{"compound": "V3As2", "space_group": "No. 83", "system": "-3% (110) biaxial strain", "method": "DFT (PBEsol)", "DOS within ~0.4 eV of EF [states/eV per atom]": 0.815, "spin polarization near the Fermi level [%]": 7.58, "highest spin moment of any atom [μ_B]": 0.754, "average in-plane stress (tensile positive) [GPa]": -9.567}
{"compound": "Sc4TaTiCo6", "space_group": "No. 139", "method": "DFT (r2SCAN)", "remark": "doubtful", "DOS within ~0.4 eV of EF [states/eV per atom]": 0.383, "spin polarization near the Fermi level [%]": 53.58, "G_Hill [GPa]": 76.56, "aggregate Young's modulus Y (VRH) [GPa]": 191.3, "elastic stiffness coefficient c11 [GPa]": 232.7, "elastic stiffness coefficient c12 [GPa]": 82.76}
{"compound": "VHg2", "space_group": "I4/mmm", "method": "DFT (PBEsol)", "DOS within ~0.4 eV of EF [states/eV per atom]": 0.783, "highest spin moment of any atom [μ_B]": 0.285}
{"compound": "NbSn2", "space_group": "No. 70", "system": "at 3 GPa", "method": "DFT (LDA)", "DOS within ~0.4 eV of EF [states/eV per atom]": 0.524}
{"compound": "YNiS3", "space_group": "No. 62", "method": "DFT (r2SCAN)", "DOS within ~0.4 eV of EF [states/eV per atom]": 0.406}
{"compound": "ordered Ti3Te0.5S0.5", "space_group": "No. 6", "method": "r²SCAN+rVV10", "DOS within ~0.4 eV of EF [states/eV per atom]": 0.796, "relative energy vs. the Amm2 ordering with 0% heteroatomic pairs [meV atom⁻¹]": 0.598}
{"compound": "Nb3VO8", "space_group": "No. 47", "method": "DFT (r2SCAN)", "DOS within ~0.4 eV of EF [states/eV per atom]": 0.401, "spin polarization near the Fermi level [%]": 46.44, "highest spin moment of any atom [μ_B]": 2.011}
{"compound": "Hf2RuAl3", "space_group": "No. 194", "method": "optPBE-vdW", "DOS within ~0.4 eV of EF [states/eV per atom]": 0.768}